Crystal & Space group & Method & Result \\
\hline
tetragonal CuAg$_{3}$Cl$_{4}$ & I$\bar{4}$2m, tetragonal & r²SCAN & ΔH$_{f}$ -0.58 eV/atom \\
tetragonal V$_{2}$BiYO$_{8}$ & I$\bar{4}$m2, tetragonal & PET-OMat-S (machine-learned potential) & formation energy referenced to the I41/amd phases of YVO$_{4}$ and BiVO$_{4}$ 4.004 meV per atom \\
MgZn4Se5 & R3m & PBEsol & V/N 23.1 A^3/atom \\
rhombohedral ordered Sr$_{0.5}$Ba$_{0.5}$S$_{0.5}$Se$_{0.5}$ & R3m, rhombohedral & HSE06+BSE & refractive index at 589 nm including excitonic effects 2.482 \\